Computed values

formula	symmetry	system	expt.	method	remark	result
cesium lead bromide (Cs2PbBr4)	C2/m, monoclinic	-	-	PBEsol	-	isotropic shear modulus μ (Hill approximation) 8.07 GPa; Young's modulus E in the Hill approximation 20.68 GPa; ν_H 0.281; longitudinal acoustic velocity (polycrystalline average) 2.331 km/s; speed of sound (shear waves, polycrystal) 1.286 km/s
Cu4Ca2GeAs3	C222, orthorhombic	lead atom occupying an arsenic lattice site (Pb_As) (4-fold site), on 1 of 9 sublattice sites	-	HSE06	-	density of electronic states g(E) within roughly 0.4 eV on either side of the Fermi level 0.201 states/eV per atom
intermetallic SrMgAlSn2	I-4m2, tetragonal	-	-	r²SCAN+D3(BJ)+SOC	-	density of electronic states g(E) within roughly 0.4 eV on either side of the Fermi level 0.316 states/eV per atom
hafnium niobium telluride (Hf2NbTe6)	C2/m, monoclinic	-	-	LDA	doubtful: it includes the strain energy of another functional's geometry	enthalpy of formation -0.63 eV per atom
intermetallic ScAuAgGa	F-43m, cubic	-	-	r2SCAN	-	atomic volume 17.5 Å³/atom
Li2MgGeTe4	I-4	Sb substituting for Te, 1 in 16	-	PBEsol	-	substitution energy 1.66 eV
intermetallic Ti8Al3	C2/m, monoclinic	zinc atom occupying an aluminum lattice site (Zn_Al) (next to 12 Ti), on 1 of 9 sublattice sites	-	r2SCAN	-	substitution energy 0.59 eV
intermetallic Sc3RuRh2Ga3 (10-10)	P-62m, hexagonal	t_film = 6.3 Å	-	BEEF-vdW	-	density of electronic states g(E) within roughly 0.2 eV on either side of the Fermi level 0.636 states/eV per atom
rubidium potassium copper phosphide (Rb3K2CuP2)	R-3m, rhombohedral	-	-	HISS	-	bulk modulus B 20 GPa
Ga5AlIn2P6Sb2	Cm, monoclinic	-	-	PET-OMAD-S (machine-learned potential)	-	isotropic shear modulus μ (Hill approximation) 30.99 GPa; Young's modulus E in the Hill approximation 80.25 GPa; ω_max(Γ) of the simulation cell 427.0 cm-1; alloy formation enthalpy from the P3m1 parent compounds InGa3P3Sb and InAl3P3Sb 13.16 meV/atom; ν_H 0.295; empirically predicted hardness H_V 4.679 GPa
Ni3ZrGe2Si2	Pm, monoclinic	neutral silicon-on-germanium antisite defect (Si_Ge) (6-fold site), relative to the pure elements, supercell of 32 atoms	-	HSE06	doubtful: it includes the strain energy of another functional's geometry	E_f -0.56 eV
Ni5InP	P4/mmm	S substituting for P, 1 in 4	-	HSE06	-	substitution energy 0.99 eV
Na5HCl4 (100)	I4/mmm, tetragonal	t_film = 7.8 Å	-	TPSS	-	E_vac − E_CBM 1.61 eV
In2Te3	P1	sheet, 1 layer	bulk In2Te3 (F-43m): smallest direct gap 1.14 eV (298 K)	OFR2	-	theoretical smallest valence-to-conduction band gap at the same k-point 0.921 eV
intermetallic Pt3Au (110)	Pmmm, orthorhombic	t_film = 6.9 Å	-	AM05	doubtful	density of electronic states g(E) within roughly 0.2 eV on either side of the Fermi level 1.571 states/eV per atom
intermetallic CrCu7	Fm-3m, cubic	lithium atom occupying a copper lattice site (Li_Cu) (next to 2 Cr and 10 Cu), on 1 of 28 sublattice sites	-	r2SCAN	-	a-axis length 7.266 Å; average nearest-neighbor distance at the 12-coordinate dopant site 2.582 Å; lattice volume change on a per-atom basis 0.259 %
titanium tin selenide (TiSn4Se10)	C2/m, monoclinic	2D sheet, 1 layer thick	-	HSE06+D3	-	theoretical smallest valence-to-conduction band gap at the same k-point 1.393 eV
SnSi2Ge3	C2/m	-	-	SevenNet-0 (machine-learned potential)	-	atomic volume 24.2 Å³/atom
intermetallic Pd13Cu3	Amm2, orthorhombic	platinum atom occupying a palladium lattice site (Pt_Pd) (site 3 of 7), on 1 of 26 sublattice sites	-	r2SCAN	-	substitution energy -0.16 eV
intermetallic Fe8Zn	I4/mmm, tetragonal	-	-	r2SCAN	-	density of electronic states g(E) within roughly 0.4 eV on either side of the Fermi level 0.635 states/eV per atom; spin polarization P close to the Fermi level -50.76 %; largest local magnetic moment (spin contribution) 2.781 μ_B
intermetallic Ti3Ru	Cmcm, orthorhombic	-	-	HSE06	doubtful: it includes the strain energy of another functional's geometry	enthalpy of formation -0.44 eV per atom
intermetallic La2Pt2In (100)	P4/mbm, tetragonal	t_film = 11.8 Å	-	MS0	doubtful	density of electronic states g(E) within roughly 0.2 eV on either side of the Fermi level 0.620 states/eV per atom
Hf5C3Sn2	P-1, triclinic	neutral carbon-site vacancy (V_C) (site 1 of 2), supercell size: 30 atoms	-	WC	-	density of electronic states g(E) within roughly 0.4 eV on either side of the Fermi level 0.360 states/eV per atom
vanadium gallium oxide (VGaO2)	-	slab model of the (11-20) surface, ~8 Å thick, indexed on the ordered crystal's axes, outermost Ga replaced by In	-	LDA+U	doubtful	net spin moment 0.21 μB per atom
TiFeBiSrO6	R3, rhombohedral	-	-	r2SCAN	not the ground state	theoretical width of the largest electronic gap close to E_F 1.605 eV; theoretical energy of the lowest unoccupied state relative to the highest occupied state 1.605 eV
intermetallic Ca7Pd2Au2	Imm2, orthorhombic	-	-	PBEsol	-	atomic volume 26.8 Å³/atom
Zn2Cd2Se3Te	Pm, monoclinic	neutral cadmium-on-tellurium antisite defect (Cd_Te) (next to 1 Cd and 3 Zn), relative to the pure elements, supercell of 32 atoms	-	MACE-MPA-0 (machine-learned potential)	-	E_f 2.51 eV
ScHfTi2Sb2	I4mm	(100) surface, 9.9 Å film	-	SevenNet-l3i5 (machine-learned potential)	-	E_surf 1.21 J m-2
SrPbPt2F12	R-3m	-	-	SevenNet-0 (machine-learned potential)	-	atomic volume 14.2 Å³/atom
intermetallic MgAuIn	F-43m, cubic	cadmium atom occupying an indium lattice site (Cd_In), on 1 of 16 sublattice sites	-	MACE-MPA-0 (machine-learned potential)	-	substitution energy 0.19 eV
Ba2SH2	P-3m1, trigonal	-	-	LDA	-	theoretical width of the largest electronic gap close to E_F 1.819 eV; theoretical energy of the lowest unoccupied state relative to the highest occupied state 1.819 eV
calcium palladium nickel arsenide (Ca2PdNi3As4)	P-4m2, tetragonal	neutral nickel-site vacancy (V_Ni) (4-fold site), supercell size: 30 atoms	-	HSEsol	-	density of electronic states g(E) within roughly 0.4 eV on either side of the Fermi level 0.387 states/eV per atom